Calculated properties

[DFT (r2SCAN)] Y8Ag2Ga in C2/m: V/N = 28 Å^3/atom
[DFT (r2SCAN)] SrLa5Zn4 in P4/mmm: magnetization = 0.005 T, spin polarization at EF = 3 %